Simulation summary

| Crystal | Space group | Method | Result |
|---|---|---|---|
| Au9AgMg2 | P4/mmm | DFT (r2SCAN) | EFG V_zz (Mg) -0.03 ×10²¹ V/m²; EFG V_zz (Ag) 0.48 ×10²¹ V/m²; electric field gradient asymmetry η at the silver nucleus 0.00 |
| Sn3InTl3S8 | R-3m | r2SCAN+rVV10 | EFG V_zz (Tl) -13.5 ×10²¹ V/m²; electric field gradient asymmetry η at the thallium nucleus 0.12; EFG V_zz (In) 0.78 ×10²¹ V/m²; electric field gradient asymmetry η at the indium nucleus 0.00; abs(C_Q) for In 14.5 MHz; highest nuclear quadrupole resonance frequency of indium 2.42 MHz |
| Ba | Fddd | DFT (r2SCAN) | EFG V_zz (Ba) -0.42 ×10²¹ V/m²; electric field gradient asymmetry η at the barium nucleus 0.91; abs(C_Q) for Ba 2.41 MHz; highest nuclear quadrupole resonance frequency of barium 1.36 MHz |
| CoCrV | P4/nmm | DFT (r2SCAN) | EFG V_zz (V) 0.65 ×10²¹ V/m²; electric field gradient asymmetry η at the vanadium nucleus 0.00; abs(C_Q) for V 0.817 MHz; highest nuclear quadrupole resonance frequency of vanadium 0.175 MHz; EFG V_zz (Cr) 0.24 ×10²¹ V/m²; electric field gradient asymmetry η at the chromium nucleus 0.00 |
| NbSmNaKO5 | P4/nmm | DFT (r2SCAN) | EFG V_zz (K) 2.04 ×10²¹ V/m²; electric field gradient asymmetry η at the potassium nucleus 0.00; abs(C_Q) for K 2.98 MHz; highest nuclear quadrupole resonance frequency of potassium 1.49 MHz; EFG V_zz (Na) 0.74 ×10²¹ V/m²; electric field gradient asymmetry η at the sodium nucleus 0.00 |
| La6CO2N2 | C2/m | DFT (r2SCAN) | EFG V_zz (N) 0.33 ×10²¹ V/m²; electric field gradient asymmetry η at the nitrogen nucleus 0.33; abs(C_Q) for N 0.164 MHz; highest nuclear quadrupole resonance frequency of nitrogen 0.137 MHz |
| PbAg2SrBr6 | R-3 | r2SCAN+rVV10 | EFG V_zz (Pb) -3.88 ×10²¹ V/m²; electric field gradient asymmetry η at the lead nucleus 0.00; EFG V_zz (Br) 11.7 ×10²¹ V/m²; electric field gradient asymmetry η at the bromine nucleus 0.26; abs(C_Q) for Br 87.0 MHz; highest nuclear quadrupole resonance frequency of bromine 44.0 MHz |
| PdNiY2O6 | P21/c | r2SCAN+U | EFG V_zz (Y) -8.06 ×10²¹ V/m²; electric field gradient asymmetry η at the yttrium nucleus 0.46; EFG V_zz (Ni) -1.89 ×10²¹ V/m²; electric field gradient asymmetry η at the nickel nucleus 0.65; abs(C_Q) for Ni 7.40 MHz; highest nuclear quadrupole resonance frequency of nickel 3.95 MHz |